Simulation summary

Calculations on the H-Sr pair (H_{i}–Sr_{La}) in rhombohedral LaAlO3 with DFT-r2SCAN yield a transition level above valence band (0/-2) of 3.63 eV.